Computed values

At the HSE06 hybrid DFT level, Be on Ga's site next to O on As's site in zinc-blende GaAs (space group F-43m) (charge -1, spin 1/2, about Cs symmetry, nucleus: As with 4 Ga at 2.44 to 2.46 Å, 2.46 Å from the atom with the most spin, mean of 2 alike) (remark: this charge is never the stable one; the isotropic part lacks core polarization; in a test radical the isotropic part was over 25% off the all-electron value) shows a ⁷⁵As isotropic hyperfine coupling constant a$_{iso}$ of 89.5 MHz and a ⁷⁵As anisotropic hyperfine constant b (A∥ = a + 2b) of 14.2 MHz.